DFT results

crystal; space group; system; functional; remark; result
wurtzite CdSe; P63mc; Pt on Cd's site; r2SCAN+rVV10 with HSE06 band edges; -; "highest stable charge 1 e; lowest stable charge -1 e"
MgZn7Se8; F-43m; arsenic atom occupying a magnesium lattice site, ordered alloy; hybrid DFT (HSE06); -; "highest stable charge 2 e; lowest stable charge -1 e"
MgAl2O4 spinel; Fd-3m; Sb on Al's site; DD-RSH-CAM; -; "highest stable charge 2 e; lowest stable charge -4 e"
InAl3As4; P-43m; zinc atom occupying an indium lattice site, ordered alloy; r2SCAN with HSE06 band edges; this method missed its lab check; "highest stable charge 0.00 e; lowest stable charge -1 e"
BN; F-43m; Br on N's site; DD-RSH-CAM; -; highest stable charge 2 e
anatase (titania); -; cobalt atom occupying a titanium lattice site; DD-RSH-CAM; "a further charge may be stable; this method missed its lab check"; highest stable charge 4 e
Zn4SeS3; P-43m; aluminum atom occupying a zinc lattice site, ordered alloy; r2SCAN with HSE06 band edges; this method missed its lab check; "highest stable charge 1 e; lowest stable charge 0.00 e"
macedonite (PTO); -; bromine atom occupying an oxygen lattice site, lattice site of multiplicity 1 and Wyckoff letter b, bonded to 1 Ti, bond lengths averaging 1.76 Å; hybrid DFT (HSE06); "a further charge may be stable; this method missed its lab check"; "highest stable charge 1 e; lowest stable charge 0.00 e"
luzonite Ga3AlAs4; P-43m; tin atom occupying an arsenic lattice site, ordered alloy; r2SCAN with HSE06 band edges; "a charge may not be stable; this method missed its lab check"; highest stable charge 1 e
Al8SbAs7; F-43m; bromine atom occupying an antimony lattice site, ordered alloy; hybrid DFT (HSE06); a further charge may be stable; "highest stable charge 2 e; lowest stable charge 0.00 e"
InAl3P4; P-43m; molybdenum atom occupying an indium lattice site, ordered alloy; hybrid DFT (HSE06); -; "highest stable charge 1 e; lowest stable charge -1 e"
MgZn3Se4; P-43m; titanium atom occupying a magnesium lattice site, ordered alloy; DD-RSH-CAM; this method missed its lab check; "highest stable charge 2 e; lowest stable charge 0.00 e"
Al4Sb3As; P-43m; germanium atom occupying an aluminum lattice site, ordered alloy; r2SCAN+rVV10 with HSE06 band edges; "a further charge may be stable; this method missed its lab check"; "highest stable charge 1 e; lowest stable charge 0.00 e"
stibnite Sb2S3; Pnma; Al on Sb's site, on the 4c site with 5 S neighbours at a mean 2.70 Å; r2SCAN+rVV10 with HSE06 band edges; "a further charge may be stable; a charge may not be stable; a lower state may be missing"; "highest stable charge 0.00 e; lowest stable charge -2 e"
Al2SbAs; P-4m2; sodium atom occupying an aluminum lattice site, ordered alloy; r2SCAN+rVV10 with HSE06 band edges; a further charge may be stable; "highest stable charge -1 e; lowest stable charge -2 e"
Si2CN4; Aea2; Se on N's site, on the 8b site with 1 C neighbours at a mean 1.21 Å; DD-RSH-CAM; this method missed its lab check; "highest stable charge 1 e; lowest stable charge -1 e"
Ga3AlP4; P-43m; vanadium atom occupying a gallium lattice site, ordered alloy; r2SCAN with HSE06 band edges; "a further charge may be stable; this method missed its lab check"; "highest stable charge 1 e; lowest stable charge -1 e"
In3AlAs4; P-43m; Ir on Al's site, an ordered alloy; DD-RSH-CAM; a charge may not be stable; highest stable charge 2 e
Mg3CdTe4; P-43m; Bi on Cd's site, an ordered alloy; r2SCAN+rVV10 with HSE06 band edges; -; "highest stable charge 1 e; lowest stable charge -1 e"
ferroelectric LN; -; gold atom occupying a lithium lattice site; DD-RSH-CAM; a further charge may be stable; "highest stable charge 4 e; lowest stable charge 0.00 e"
MgZnSe2; P-4m2; iron atom occupying a magnesium lattice site, ordered alloy; DD-RSH-CAM; this method missed its lab check; "highest stable charge 1 e; lowest stable charge 0.00 e"
InAlP2; P-4m2; interstitial H; r2SCAN with HSE06 band edges; a lower state may be missing; "highest stable charge 1 e; lowest stable charge -1 e"
Ga7AlAs8; F-43m; iodine atom occupying an arsenic lattice site, ordered alloy, 16e site, first shell of 1 Al and 3 Ga atoms, mean neighbour distance 2.45 Å; r2SCAN with HSE06 band edges; a further charge may be stable; "highest stable charge 2 e; lowest stable charge 0.00 e"
zinc-blende indium(III) antimonide; -; iridium atom occupying an indium lattice site; r2SCAN+rVV10 with HSE06 band edges; this method missed its lab check; "highest stable charge 1 e; lowest stable charge 0.00 e"